First-principles data

HSE06 hybrid DFT gives La2YGa (P4/mmm) (remark: doubtful) an electronic DOS in a window of about ±0.2 eV centered on the Fermi energy of 0.753 states/eV per atom.
GGA-PBEsol predicts that Ge₂Si₂C (#160) has an electronic DOS in a window of about ±0.2 eV centered on the Fermi energy of 0.150 states/eV per atom, a modulus of rigidity (Hill average) of 49.08 GPa, a VRH Young's modulus of 125.7 GPa, an elastic stiffness c11 of 144.8 GPa, an elastic stiffness c12 of 46.71 GPa and an elastic stiffness c13 of 68.13 GPa.